Within PBE, Tl2PBr in P4/mmm (on the lattice of Sc2PBr) is found to have a computed band gap of 0.00 eV. monoclinic AlCu2ScO4 in C2/m, no. 12 was studied in PBEsol, where its volume equals 11.3 Å³/atom. Within GFN1-xTB (tight binding), trigonal PbSi4C5 in P3m1, no. 156 is found to have a lowest optical phonon at the zone centre (negative if imaginary) of 80.06 cm⁻¹. Ga2AlP3 in I-4m2 (-2.4% biaxial strain in the (001) plane, other dimensions held) was studied in GW (G₀W₀@PBEsol), where its computed band gap equals 2.12 eV. Within PBEsol, monoclinic Cs4As3Cl3 in Cm, no. 8 is found to have a volume of 40.3 Å³/atom. Within PBEsol, trigonal InBNAs in P3m1, no. 156 is found to have a bulk modulus of 121 GPa. Within r²SCAN, trigonal ZnSnO2 in P3m1, no. 156 is found to have a formation energy of -1.21 eV/atom. Within PBE, monoclinic NbTaN2 in C2/m, no. 12 is found to have a lattice constant a of 10.37 Å, a lattice constant b of 3.119 Å, a lattice constant c of 5.453 Å, a density of 11.51 g/cm³, a mean distance to the nearest neighbour of 2.152 Å and a β of the conventional cell of 98.91 °. Within HSE06@PBE, an atomically thin sheet of GeBi2Te4 is found to have a computed smallest direct gap of 1.536 eV. Within GFN1-xTB (tight binding), orthorhombic Ge3Si7 in Imm2, no. 44 (biaxially strained by -0.8% in the (001) plane) is found to have a volume of 22.4 Å³/atom. Within LDA, trigonal PbTiS2Se2 in P3m1, no. 156 (remark: doubtful: it includes the strain energy of another functional's geometry) is found to have a formation energy of -0.60 eV/atom. Within HSE06, Al2AsSb in P3m1 is found to have a computed smallest direct gap of 0.968 eV. Within MACE-MPA-0 (machine-learned potential), rhombohedral Mg4CdSeTe4 in R-3m, no. 166 is found to have a shear modulus (Hill average) of 21.81 GPa, a Young's modulus (Hill average) of 56.22 GPa, an elastic constant C11 of 73.18 GPa, an elastic constant C12 of 28.98 GPa, an elastic constant C13 of 29.03 GPa and an elastic constant C33 of 79.38 GPa. Within LDA, α-PbO in P4/nmm, no. 129 (biaxially strained by +1.5% in the (001) plane) is found to have a lowest optical phonon at the zone centre (negative if imaginary) of 85.37 cm⁻¹. trigonal Co8MoNbTa2 in P3m1, no. 156 (biaxially strained by +1.6% in the (0001) plane) was studied in PBE (remark: doubtful), where its net magnetic moment equals 0.47 μB/atom. rhombohedral PbCdSSe in R3m, no. 160 (biaxially strained by +1% in the (10-10) plane) was studied in rev-vdW-DF2, where its energy relative to the unstrained cell equals 1.327 meV/atom and its mean in-plane stress, positive in tension equals 0.834 GPa. Within PET-MAD-S 1.6 (machine-learned potential), tetragonal Na4SSe in P4/mmm, no. 123 (biaxially strained by -2% in the (001) plane) is found to have an energy relative to the unstrained cell of 3.500 meV/atom and a mean in-plane stress, positive in tension of -1.178 GPa. Within r2SCAN+D4, rhombohedral In3SbTe6 in R3m, no. 160 is found to have a density of states within about 0.2 eV of the Fermi level of 0.233 states/eV per atom. Within revTPSS, FePd in P-6m2 is found to have a computed band gap of 0.00 eV. Within PBEsol+D3(BJ), a sheet of InS is found to have an ionization energy of 6.25 eV. monoclinic Ge2InSbTe5 in Cm, no. 8 was studied in r²SCAN, where its mean distance from the In site to its 6 nearest neighbours equals 3.057 Å. Within r²SCAN, monoclinic AlGa6N7 in C2/m, no. 12 (biaxially strained by +0.5% in the (100) plane) is found to have a mean electron effective mass of 0.26 m_e. Within WC, cubic TiSrO3 in Pm-3m, no. 221 is found to have a lowest optical phonon at the zone centre (negative if imaginary) of 34.19 cm⁻¹. Within HSE06, trigonal AlBNP in P3m1, no. 156 is found to have a computed band gap of 2.13 eV.